First-principles data

At the r2SCAN ΔSCF on r2SCAN+rVV10 geometries level, an F atom (in F4W; bonded to W; F-W 1.85 Å) of the adsorbed product of the step WF5* → WF4* + F* (earlier: WF6 dissociates at its bond to F) on bare monoclinic HfO2(-111) (coverage 0.76 per nm²) (remark: not checked against measurements; the product may have lower forms) shows a F 1s binding-energy shift excluding final-state relaxation, relative to F bound to W in gaseous WF6 of -1.55 eV.